Compound	Symmetry	Case	Method	Remark	Directional harmonic mean hole mass ⟨1/mh*⟩⁻¹ [m_e]
trigonal La₃Y₂LuO₉	P3m1	-	r²SCAN	doubtful	4.937
monoclinic Sn₂H₂Cl₄	P2₁/c	at a pressure of 0.5 GPa	rVV10	-	1.590
tetragonal Pb₄ZnS₅	I4	same cell size and shape as Pb₄CdS₅	PBEsol	-	0.423
triclinic C₁₄H₄Br₁₀	P1̄	at a pressure of 2 GPa	rVV10	-	2.398
C16H4Cl4N4	P-1	-	rVV10	doubtful	1.197
triclinic C₁₄H₁₄Cl₂N₂OZn	P1̄	-	r²SCAN	doubtful	1.995
orthorhombic PbZn₃SSe₃	Pmm2	+1% uniaxial deformation along [010]	HSE06	doubtful	0.670
orthorhombic Li₂MgI₄	Cmmm	-	AM05	doubtful	0.718